Compound; Space group; Method; Result
NbSnPb; Cc; SG4; V/N 22.7 Å^3/atom
Nb5Fe4Si4; I4/m; DFT (r2SCAN); density of states N(E) averaged over approximately EF ± 0.4 eV 0.633 states/eV per atom